First-principles data

At the PBEsol + Boltzmann transport level, LaPt [Cmcm] (remark: the same calculation in r2SCAN missed its lab check) shows an electron-phonon resistivity at 673 K along [100] of 38.4 micro-ohm cm, a b-axis phonon-limited resistivity at 673 K of 49.7 micro-ohm cm, a ρph along the c axis at 673 K of 27.6 micro-ohm cm and an orientationally averaged phonon-limited resistivity at 673 K of 36.4 micro-ohm cm.

According to PBEsol + Boltzmann transport, Nb2B3 [Cmcm] (remark: the same calculation in r2SCAN missed its lab check) has an electron-phonon resistivity at 673 K along [100] of 30.1 micro-ohm cm, a b-axis phonon-limited resistivity at 673 K of 40.9 micro-ohm cm, a ρph along the c axis at 673 K of 22.2 micro-ohm cm and an orientationally averaged phonon-limited resistivity at 673 K of 29.2 micro-ohm cm.

At the PBEsol + Boltzmann transport level, W2CoB2 [Immm] (remark: the same calculation in r2SCAN missed its lab check) shows an electron-phonon resistivity at 673 K along [100] of 45.8 micro-ohm cm, a b-axis phonon-limited resistivity at 673 K of 33.6 micro-ohm cm, a ρph along the c axis at 673 K of 60.7 micro-ohm cm and an orientationally averaged phonon-limited resistivity at 673 K of 44.1 micro-ohm cm.

At the RPBE + Boltzmann transport level, B19 WIr [Pmma] (remark: the same calculation in r2SCAN missed its lab check) shows an electron-phonon resistivity at 673 K along [100] of 27.3 micro-ohm cm, a b-axis phonon-limited resistivity at 673 K of 27.0 micro-ohm cm, a ρph along the c axis at 673 K of 28.5 micro-ohm cm and an orientationally averaged phonon-limited resistivity at 673 K of 27.6 micro-ohm cm.

According to RPBE + Boltzmann transport, CaCu5-type YCu5 [P6/mmm] (remark: the same calculation in r2SCAN missed its lab check) has an electron-phonon resistivity at 673 K along [100] of 34.6 micro-ohm cm, a ρph along the c axis at 673 K of 15.0 micro-ohm cm and an orientationally averaged phonon-limited resistivity at 673 K of 24.2 micro-ohm cm.

At the PBEsol + Boltzmann transport level, YCu2Si2 [I4/mmm] (remark: the same calculation in r2SCAN missed its lab check) shows an electron-phonon resistivity at 673 K along [100] of 23.0 micro-ohm cm, a ρph along the c axis at 673 K of 21.9 micro-ohm cm and an orientationally averaged phonon-limited resistivity at 673 K of 22.6 micro-ohm cm.

According to r2SCAN + Boltzmann transport, CaCu5 [P6/mmm] (remark: this method missed its lab check) has an electron-phonon resistivity at 673 K along [100] of 17.2 micro-ohm cm, a ρph along the c axis at 673 K of 9.04 micro-ohm cm and an orientationally averaged phonon-limited resistivity at 673 K of 13.2 micro-ohm cm.

At the PBEsol + Boltzmann transport level, LuPd2Si2 [I4/mmm] (remark: the same calculation in r2SCAN missed its lab check) shows an electron-phonon resistivity at 673 K along [100] of 54.5 micro-ohm cm, a ρph along the c axis at 673 K of 23.5 micro-ohm cm and an orientationally averaged phonon-limited resistivity at 673 K of 37.9 micro-ohm cm.